a (111)-oriented orthorhombic TaDyN2 surface (Pnma, #62) was studied in r2SCAN meta-GGA, where its surface energy γ equals 1.8 J m⁻².
Within r2SCAN meta-GGA, Au2HfIn (Fm-3m) is found to have a formation energy from the elements of -0.4 eV atom⁻¹.
Within r2SCAN meta-GGA, orthorhombic Ga5Co6Fe (Cmmm, #65) is found to have a V/N of 12 Å³ per atom.
Within r2SCAN meta-GGA, Pd6Pt3Cu (P21/m) (remark: the magnetic order is undecided) is found to have a highest magnetic moment on any atom of 0.27 μ_B, a magnetisation μ0M of 0.16 T, an absolute spin polarisation at the Fermi level of 19 % and a FM stabilisation energy against the most favourable competing order of 1 meV per magnetic atom.
monoclinic YSiTe3 (P21/m, #11) was studied in r²SCAN+rVV10, where its net magnetic moment μ equals 0.0 μ_B/atom.
Within r2SCAN meta-GGA, a (1-11)-oriented triclinic Ga2Mn surface (P-1, #2) is found to have a surface energy γ of 0.8 J m⁻².
Within r2SCAN meta-GGA, Li3BaMnN3 (R-3) is found to have a B0 of 75 GPa.
Within r2SCAN meta-GGA, hexagonal Ru7B3 (P63mc, #186) is found to have a formation energy from the elements of -0.1 eV atom⁻¹.
As on Se's site in Ag2Ga2Se3S (C2) was studied in the study of a defect (r²SCAN, along one configuration coordinate), where its HR factor of the defect equals 6.6 and its room-temperature linewidth of the acceptor emission band equals 0.21 eV.
Within r²SCAN+rVV10, Bi3OTe3 (P63/m) is found to have a D_calc of 7.51 g/cc, an energy above the convex hull of competing phases of 133 meV/atom, an atomization energy per atom of 2.96 eV atom⁻¹ and a DOS at the Fermi level of 0.17 per eV per atom.
tetragonal Ga2Zr2Sc (P4/mbm, #127) was studied in r2SCAN meta-GGA, where its highest magnetic moment on any atom equals 0.24 μ_B, its magnetisation μ0M equals 0.12 T, its absolute spin polarisation at the Fermi level equals 48 % and its FM stabilisation energy against the most favourable competing order equals 5 meV per magnetic atom.
Within r²SCAN+rVV10, a (11-1)-oriented monoclinic CdHgO2 surface (C2/m, #12) is found to have a surface energy γ of 0.6 J m⁻².
a (221)-oriented orthorhombic GaNi2Ge3 surface (C2221, #20) (non-spin-polarized) was studied in r2SCAN meta-GGA, where its surface energy γ equals 1.2 J m⁻².
Within DD-r²SCANH with spin-orbit coupling, trigonal Nb3SI3Br4 (P3m1, #156) is found to have a DD-r2SCANH minimum direct gap minus fundamental gap of 0.00 eV.
Within r²SCAN+U, monoclinic Ni17O32As6 (P2/m, #10) is found to have a B0 of 159 GPa.
Within r2SCAN meta-GGA, a (100)-oriented tetragonal calcium titanate perovskite surface is found to have a r2SCAN energy change on adsorption of H2 without dissociation of -0.13 eV.